Q: What does r²SCAN+rVV10//rev-vdW-DF2 give for the reaction SiH3Cl* → SiH2Cl* + H* on Si-terminated CoSi2(111) precovered with 0.7 iPr-dad per nm² (1.49 nm² cell, iPr-dad: 1,4-diisopropyl-1,4-diazabutadiene) (remark: not checked against measurements)?
A: The reaction energy relative to isolated adsorbed species, without coadsorbate interactions is -1.41 eV.

Task: estimate the optB86b-vdW on r²SCAN geometries result for Pd$_{W}$ in WN (Pm$\bar{3}$m) (remark: not checked against measurements).
Answer: solution energy of Pd relative to bulk Pd and bulk W 3.30 eV

Task: estimate the rev-vdW-DF2 result for cyclo[C(O)CCHCHCHCH]* on Ir(100).
Answer: shortest interfacial O–Ir bond, adsorbate O to surface Ir 2.05 Å, shortest interfacial C–Ir bond, adsorbate C to surface Ir 2.02 Å, internal O-C bond length of the adsorbate 1.31 Å and length of the longest C-C bond within the adsorbed species 1.50 Å

Q: What does HISS give for an O-vacancy center near the dielectric/semiconductor interface of HfO$_2$/SiO$_2$/s-Si$_{0.75}$Ge$_{0.25}$(001) (strained to Si) (2.8 Å deep in a-SiO$_2$ from interface 1 (top (001) surface of Si$_{0.75}$Ge$_{0.25}$), 2-fold Si-coordinated site) (remark: one site in one model; shallow levels aren't counted)?
A: The thermodynamically stable charge state for all Fermi levels in the Si$_{0.75}$Ge$_{0.25}$ gap is 0.00 e.